Simulation summary

compound	space group	system	functional	result
MgV2O2F8	C2/m	at 1 GPa	DD-RSH-CAM	computed smallest direct gap 9.305 eV
Co3NiS6	R-3	-	GGA-PBEsol	heat of formation -0.49 eV per atom
Cd7Cu	Fmmm	-	GGA-PBEsol	minimum optical phonon frequency ω_min at the Γ point (imaginary modes negative) 32.70 cm-1
Hf5ZrC2	C2	-	GGA-PBEsol	computed energy band gap 0.00 eV